Calculated properties

a free-standing (210)-cut slab of Pbca TiO2 (brookite) containing 5 layers of metal atoms (indices in the a, b, c = 9.2, 5.4, 5.1 Å setting, adsorbate-free) was studied in PBEsol on r2SCAN+rVV10 geometries (remark: not checked against measurements; these methods wrongly put other TiO2 phases below rutile), where its energy relative to the bulk rutile (P42/mnm) phase equals 140.7 meV per cation and its energy of the crystal that it was cut from relative to the bulk rutile (P42/mnm) phase equals -41.9 meV per cation.